First-principles data

ωB97X-D3(BJ) predicts that gaseous SeH(NHMe) (name: hydrido(methylamido)selenium) has a charge on the Se atom from Hirshfeld population analysis (HPA) of 0.03 e, a Hirshfeld charge on the terminal H atom bonded to the central Se of 0.02 e and a Hirshfeld charge on the methylamido ligand of -0.05 e.

ωB97X-D3(BJ) predicts that gaseous InI (name: indium monoiodide) has a charge on the In atom from Hirshfeld population analysis (HPA) of 0.30 e and a charge on the I atom from Hirshfeld population analysis (HPA) of -0.30 e.